Simulation summary

- Ta3Nb3P2N4 [P1]: PET-OMat-S (machine-learned potential) shear sound speed (polycrystalline) 3.520 km/s, ΘD (elastic) 498.8 K